DFT results

Hf3Ba2O8 in C2/m; r2SCAN meta-GGA; frequency of the most intense IR-active phonon: 271 cm^-1; intensity of the strongest IR band: 2272 km/mol; sum of IR intensities: 11115 km/mol; highest polar LO phonon frequency: 643 cm^-1